DFT results

Crystal  Symmetry  Theory  Remark  Bulk modulus [GPa]
hexagonal Ti$_3$Pt$_2$NiAl$_3$  P$\bar{6}$2m, #189  HSE06 hybrid DFT  -  172
trigonal RaCd$_2$P$_2$  P$\bar{3}$m1, #164  PET-MAD-S 1.6 (machine-learned potential)  -  50
monoclinic NaTaBr$_6$  C2/m, #12  rVV10  -  15
orthorhombic Co$_2$Ni$_2$PdSi$_{10}$  Imm2, #44  PET-OMat-S (machine-learned potential)  -  147
rhombohedral La$_8$GeSe$_4$S$_3$  R$\bar{3}$m, #166  HSE06 hybrid DFT  -  75
cubic ordered Al$_{0.75}$Ga$_{0.25}$As  P$\bar{4}$3m, #215  DFT-LDA  -  74
monoclinic ordered Sn$_{0.125}$Ge$_{0.6875}$Si$_{0.1875}$  Pm, #6  GFN1-xTB (tight binding)  -  69
hexagonal Sc$_2$Co$_3$Al  P6$_3$/mmc, #194  MACE-MPA-0 (machine-learned potential)  -  119
orthorhombic SrCa$_2$ZnO$_4$  Cmcm, #63  GGA-PBEsol  -  106
triclinic AgPd$_5$Al  P1, #1  EAM (force field)  -  157
monoclinic Sn$_4$Si$_3$Ge$_5$  Cm, #8  GFN1-xTB (tight binding)  -  69
monoclinic Co$_2$PtNi$_8$  C2/m, #12  GGA-PBEsol  -  237
triclinic WSnTe$_4$  P1, #1  rVV10  -  33
ScInO  R-3m  MACE-MPA-0 (machine-learned potential)  doubtful: the cell is unstable against strain in DFT  71
tetragonal Pt$_2$AgGa$_2$  P4/mbm, #127  GGA-PBEsol  -  175
rhombohedral NaSr$_3$PbB$_3$N$_6$  R$\bar{3}$m, #166  GGA-PBEsol  -  80